DFT results

We ran MS1 on indium at the antimony position in Sr₄SbP₂ [I4̄2d] (1 out of 4) (remark: doubtful: it includes the strain energy of another functional's geometry) and found that its substitution energy E_sub is 0.70 eV.
When substitutional silver (site 1 of 2) in Ge-III (1 out of 48) is calculated with SevenNet-l3i5 (machine-learned potential), the substitution energy E_sub is 0.82 eV.